Calculated properties

isolated Ir adatom on W(110) under 1.5% biaxial compressive strain
functional: transition-state theory on RPBE with r2SCAN+rVV10's prefactor
remark: not checked against measurements
hopping rate per path in the easiest direction at 25 °C: 0.0037 s⁻¹
hopping rate per path in the easiest direction at 100 °C: 3.0 s⁻¹
hopping rate per path in the easiest direction at 250 °C: 6400 s⁻¹
hopping rate per path in the easiest direction at 400 °C: 440000 s⁻¹

Al (132) (space group Fm3̄m), unreconstructed (111) vicinal
functional: PBEsol
remark: not checked against measurements
work function: 4.18 eV
experiment: Al (fcc, Fm-3m): work function = 4.2 eV (photoelectric)

WCl₅ on fluorinated m-HfO₂(001) (7.6 bridging F/nm²), molecular adsorption, coverage 0.95 nm⁻²
functional: RPBE-D3//r2SCAN+rVV10
remark: not checked against measurements; one of several forms of this termination; the surface is metastable, as it has a lower form
E_ads (negative for stable adsorption): -1.03 eV

AlCl adsorbed on Co(0001)
functional: rev-vdW-DF2
smallest bond length between Al of the adsorbate and Co of the surface: 2.41 Å
adsorbate Al–Cl bond length: 2.10 Å

Pnma Rh2Si(010) under a thin melt-quenched SiO2 layer, 37×10¹⁴ atoms/cm² in the layer, 2-sample average, 80 Å² lateral cell
functional: r2SCAN + Boltzmann transport
remark: this method missed its lab check on pure metals; a learned potential made the layer; a wider cell would probably scatter more
non-specularity 1 − p of electron scattering (0 if specular): 0.659
current-direction-averaged slope of film resistivity versus inverse thickness per surface, thick-film limit: 15.49 μΩ cm nm
one surface's contribution to (ρ − ρ_0)d in a thick film with current along [100]: 20.54 μΩ cm nm
one surface's contribution to (ρ − ρ_0)d in a thick film with current along [001]: 10.44 μΩ cm nm

β-Si3N4 (space group P63/m), interstitial N, charge 0, spin 1/2, about Cs symmetry, nucleus: Si with 4 N at 1.72 to 1.74 Å, 4.25 Å from the atom with the most spin, mean of 2 alike
functional: PBEsol on HSE06 geometries
remark: the isotropic part lacks core polarization
isotropic hyperfine interaction with the ²⁹Si nucleus: -7.82 MHz
silicon-29 dipolar hyperfine coupling constant (A∥ − A_iso)/2: -0.82 MHz

the reaction Mo(CH2CHCHCH2)2* + O* → Mo(CH2CHCHCH2)* + CH2CHCH(CH2)O* on Mo(110)
functional: harmonic transition-state theory on optB88-vdW//rev-vdW-DF2
remark: the same calculation in rev-vdW-DF2 missed its lab check on barriers; a lower path, on which other bonds change too, may exist; the barrier may be too low, as DFT didn't follow the whole path; the barrier may be far too high, as the path may not begin at the reactant's lowest pose
log10 k_fwd (s⁻¹ per site, unit coverages) at 200 °C: -17.5
log10 k_fwd (s⁻¹ per site, unit coverages) at 300 °C: -12.0
log10 k_fwd (s⁻¹ per site, unit coverages) at 400 °C: -8.2
log10 of the reverse reaction rate per site in s⁻¹ at unit coverages and 300 °C: 4.8

reaction Ru(acac)3* → Ru(acac)2* + acac* on Ru/Si-terminated CsCl-type RuSi(110), acac: acetylacetonate
functional: RPBE//rev-vdW-DF2
remark: this method puts whole depositions too far uphill
reaction energy at infinite separation of the adsorbed species: -1.03 eV

a free-standing (110) film of 10 cation layers cut from rock salt (Fm-3m) MgO, at -2% biaxial strain, bare
functional: r2SCAN+rVV10
remark: not checked against measurements
in-plane stress along the 2.90 Å cell edge in the bulk crystal at the same strain (tensile positive): -9.33 GPa
in-plane normal stress of the equally strained bulk transverse to the 2.90 Å lattice vector (positive in tension): -8.59 GPa
absolute in-plane shear stress of the equally strained bulk along the 2.90 Å lattice vector: 0.00 GPa
surface stress along the 2.90 Å cell edge (tensile positive): -4.30 N/m
surface stress in the in-plane direction orthogonal to the 2.90 Å edge of the surface cell (positive values tensile): 7.51 N/m
magnitude of the surface shear stress along the 2.90 Å cell edge: 0.00 N/m

gaseous Mg(SiH3)Cl, name: chloro(silyl)magnesium
functional: r2SCAN-D4//ωB97X-D3(BJ)
remark: not checked against measurements
vertical ionisation energy (VIE): 9.44 eV
adiabatic IE: 8.78 eV
VEA: 0.20 eV
adiabatic electron affinity: 0.97 eV
vertical detachment energy of the anion: 1.57 eV

the gas-phase reaction InH2(NCO) → InH2 + NCO
functional: a collision-limit estimate on ωB97M(2)//PBE0-D3(BJ)
remark: not checked against measurements
upper limit of log10 k∞ (k∞ in s⁻¹) at 200 °C: -26.9
upper limit of log10 k∞ (k∞ in s⁻¹) at 300 °C: -19.1
upper limit of log10 k∞ (k∞ in s⁻¹) at 400 °C: -13.7

F_O defect in a-In-Ga-Zn-O with a cation ratio of In:Ga:Zn = 1:1:4, O site with initial bond lengths O–Zn 1.87, 1.92, 1.93 Å and O–In 2.24 Å, Fermi level at the CBM, chemical potentials from ½F₂ and ½O₂
functional: HSE06 (relaxed in HSE06)
remark: a learned potential made the glass; not checked against measurements; one site in one model
defect formation energy, q = +1: -0.55 eV
defect formation energy, q = -1: 0.41 eV

clean GaAs(110), reaction GaCH3(g) → GaCH3* (adsorption of a growth species), 1.35 nm² cell
functional: rev-vdW-DF2//r2SCAN+rVV10
remark: not checked against measurements
adsorption energy E(surface + adsorbate) − E(surface) − E(free adsorbate): -1.63 eV

sphalerite-structure Al₀.₇₅Sc₀.₂₅N:La (4.17 at.% of cations), relaxed lattice parameters and positions (zero stress), one Al₃₄Sc₁₂La₂N₄₈ SQS, no configurational averaging
functional: r2SCAN+rVV10
effective number of nearest neighbors of N: 3.7
average bond distance of N to its bonded neighbors: 1.944 Å

NH₃-promoted aqueous-phase hydrolysis of the Si-O linkage in the SiF₃-OSiH₃ cluster representing SiO₂, 3 extra explicit H2O, [etchant] = 1 M, associative pathway
functional: LC-ωPBE-D3(BJ)/SMD//B3LYP-D4
remark: this method missed its lab check; the change with temperature is unreliable
log10 of the Eyring rate constant per bond (s⁻¹) at 80 °C and 1 M etchant: 4.6

wurtzite GaN in which Zn replaces 8.33% of the cations and O replaces 8.33% of the anions, relaxed lattice parameters and positions (zero stress), one Ga₄₄Zn₄N₄₄O₄ SQS, no configurational averaging
functional: PBEsol
remark: not checked against measurements
static dielectric constant in the c-plane, strain-clamped: 10.27
static dielectric constant along c at fixed strain: 11.38

cubic rocksalt (B1) Al₀.₆₇Sc₀.₃₃N with 8.33% lanthanum substitution on the cation sublattice, relaxed lattice parameters and positions (zero stress), one Al₂₈Sc₁₆La₄N₄₈ SQS, no configurational averaging
functional: r2SCAN+rVV10
remark: not checked against measurements
lattice constant a: 4.389 Å

dissociative electron ionisation of an isolated VH₃ molecule giving neutral VH₂, H⁺ and 2 outgoing electrons
functional: CCSD(T)//ωB97X-D3(BJ)
remark: not checked against measurements
minimum energy thermochemically required for the reaction at 0 K: 15.90 eV

Sn substituting for Si at the (011) twin boundary in C54 TiSi2, one solute atom per 1.13 nm², with a the shortest axis and c the longest
functional: PBEsol
remark: not checked against measurements
solute binding energy at the most stable site relative to a substitutional site in bulk TiSi₂, negative if bound: -0.12 eV

organosilicate glass (SiCOH) with two methyl groups to three Si (modelled as Si27C18O45H54), one Ne atom, at one cell's lowest site, centred 2.84 Å from the nearest atom of the undisturbed glass, closest contact Ne to H 2.85 Å
functional: PBE0-D3(BJ) on r2SCAN+rVV10 geometries
remark: not checked against measurements; the glass is a bond-switching model
binding energy of the dissolved species in the host (free gas as zero, negative if bound): -0.09 eV

clean Si(001)-2×1, band of the Si-Si stretch of SiH bonded to two Cl and Si (mixed with the motion of the slab's own bonds; symmetric Si-Cl stretch of Cl bonded to Si; one mode per cell) at the reacting site after the step SiH2Cl2(g) → SiHCl2* + H* (at the two atoms of one dimer (bare Si and bare Si)), 2.4 nm² cell
functional: rev-vdW-DF2
remark: the product may have lower forms
⟨d⟩ of the stretching bonds: 2.329 Å

ion-pair production in the gas phase (e + GeFI → GeF⁺ + I⁻ + e)
functional: ωB97M-V//ωB97X-D3(BJ)
remark: not checked against measurements
minimum energy thermochemically required for the reaction at 0 K: 7.27 eV

dissociation of adsorbed cyclo[C(CH₂CH₃)(SiI)CHCHCHCH] into adsorbed EtCp and SiI on the Si-terminated (111) surface of NiSi₂
functional: harmonic transition-state theory on r2SCAN+rVV10//rev-vdW-DF2
remark: the same calculation in rev-vdW-DF2 missed its lab check on barriers
base-10 logarithm of the forward reaction rate constant in s⁻¹ at 200 °C: 5.0
base-10 logarithm of the forward reaction rate constant in s⁻¹ at 300 °C: 6.6
base-10 logarithm of the forward reaction rate constant in s⁻¹ at 400 °C: 7.7
log10 of the reverse reaction rate per site in s⁻¹ at unit coverages and 300 °C: 6.9

isolated neutral Li–Au atom pair, for the lowest state found, signed by the polarity of the gold end
functional: scalar-relativistic r2SCAN
dipole moment at a separation of 1.5 Å: -3.99 D
dipole moment at a separation of 1.6 Å: -4.10 D
dipole moment at a separation of 1.8 Å: -4.52 D